Crystal  Space group  Method  Result
Sr4Cr2O7  Cmce  PBE+U  volume 15 Å³ per atom
Ba1 O6 Sr1 Zr2  Pmm2  AM05  volume 14 Å³ per atom
Ge2 Pd1 Pt3 Si2  Pm  PBEsol  volume 15 Å³ per atom
Co1 Mn1 Os1 Si1  F-43m  r2SCAN  net magnetic moment 1.0 μB per atom